MoSi2 (space group I4/mmm), Mo on Si's site paired with one Si vacancy / r2SCAN + transition-state theory with r2SCAN vibrations (remark: this method missed its lab check on diffusion in compounds; uses lower magnetic states in which it wasn't relaxed) / base-10 logarithm of the point-defect diffusivity (cm²/s) at 300 °C for migration within the basal plane: -13.7